We ran r2SCAN with semicore states on an O atom (bonded to 2 In, 1 Ga and 1 Zn at 1.90 to 2.33 Å) in InGaZnO4 (amorphous, low density, 5.53 g/cm³) (defect-free, quenched sample 2) (remark: such values missed their lab check; a learned potential made the glass) and found that its ¹⁷O C_Q is 2.78 MHz.